DFT results

We ran r²SCAN+rVV10 on In2Se2S (C2/m, monoclinic) and found that its effective hole mass along a direction tilted 13° from the normal to the b–c plane is 0.45 m_0, its hole effective mass along the b axis is 1.1 m_0 and its effective mass of holes at 13° to the c-axis is 2.0 m_0. We ran DFT (r2SCAN) on RbAsBrF3 (P-1, triclinic) and found that its hole mass mh at 20° off the b-axis is 3.9 m_0, its hole effective mass at 6 degrees from the crystallographic a direction is 10 m_0 and its hole effective mass at 5° from the c* axis is 48 m_0. When ScAgSe2 (P-421m, tetragonal) is calculated with DFT (r2SCAN), the basal-plane hole effective mass is 0.47 m_0 and the effective mass of holes in the c direction is 0.60 m_0. We ran r²SCAN+rVV10 on YAgCsBr5 (C2/c, monoclinic) and found that its hole effective mass at 3 degrees from the crystallographic a direction is 1.0 m_0, its hole effective mass at 3° from the c* axis is 2.1 m_0 and its hole effective mass along the b axis is 2.3 m_0. We ran DFT (r2SCAN) on Pb3Zn3V2TeO14 (P321) and found that its basal-plane hole effective mass is 4.2 m_0 and its effective mass of holes in the c direction is 2.3 m_0. When C8H10BaN2O7 (C2/c) is calculated with r²SCAN+rVV10, the effective hole mass along a direction tilted 35° from the normal to the b–c plane is 2.6 m_0, the hole effective mass along the b axis is 3.0 m_0 and the effective hole mass 21° away from the [10−1] direction is 4.0 m_0. We ran r²SCAN+rVV10 on BiSiTe3 (R-3) and found that its basal-plane hole effective mass is 0.87 m_0 and its effective mass of holes in the c direction is 0.38 m_0. When MnMgF6 (R-3, rhombohedral) is calculated with r²SCAN+U, the basal-plane hole effective mass is 5.2 m_0 and the effective mass of holes in the c direction is 4.5 m_0. We ran DFT (r2SCAN) on K(HF)2(AsF6) (C2/m) and found that its hole effective mass along the b axis is 2.7 m_0 and its effective hole mass 6° away from the [10−1] direction is 48 m_0. We ran r²SCAN+U on MoVF6 (R-3, rhombohedral) and found that its basal-plane hole effective mass is 7.4 m_0 and its effective mass of holes in the c direction is 5.9 m_0. When NpNa2N3 (C2/m, monoclinic) is calculated with DFT (r2SCAN), the effective hole mass along a direction tilted 7° from the normal to the b–c plane is 1.3 m_0, the hole effective mass along the b axis is 1.4 m_0 and the effective mass of holes at 7° to the c-axis is 4.0 m_0. We ran r²SCAN+rVV10 on PaCsH2Cl8 (P-1, triclinic) and found that its hole mass mh at 5° off the b-axis is 3.9 m_0, its hole effective mass at 11 degrees from the crystallographic a direction is 5.7 m_0 and its hole effective mass at 10° from the c* axis is 14 m_0. We ran r²SCAN+rVV10 on GeSb4Te6S (P-3m1, trigonal) and found that its basal-plane hole effective mass is 0.10 m_0 and its effective mass of holes in the c direction is 0.35 m_0. We ran r²SCAN+rVV10 on CsAsH (C2/m, monoclinic) and found that its hole effective mass along the b axis is 0.36 m_0, its hole effective mass at 22° from the c* axis is 0.65 m_0 and its hole effective mass along [10−1] is 1.3 m_0. We ran r²SCAN+rVV10 on AuSCl5 (P21/c) and found that its effective mass of holes at 7° to the c-axis is 5.0 m_0, its effective hole mass along a direction tilted 7° from the normal to the b–c plane is 9.1 m_0 and its hole effective mass along the b axis is 12 m_0. When Mn2Ca3N4 (Pnna, orthorhombic) is calculated with DFT (r2SCAN), the hole effective mass along the b axis is 1.2 m_0, the effective mass of holes in the c direction is 1.5 m_0 and the hole effective mass along [100] is 2.3 m_0.